First-principles data

When an O atom (neighbours Ga at 1.90 Å (which has 5 O), Zn at 2.03 Å (5 O), In at 2.08 Å (4 O); 2.6 Å from the defect) at an O vacancy holding one H (charge +1; as H on metal; the missing O was bonded to 2 In, 1 Ga and 1 Zn; nearest metals In at 2.0 Å, Zn at 2.1 Å, Ga at 2.2 Å, In at 2.8 Å and Zn at 3.2 Å) in InGaZnO4 in the amorphous phase is calculated with LAK on r²SCAN geometries (remark: such values missed their lab check; a learned potential made the glass), the ¹⁷O QCC (C_Q) is 4.34 MHz and the asymmetry ηQ of the quadrupole coupling tensor is 0.58.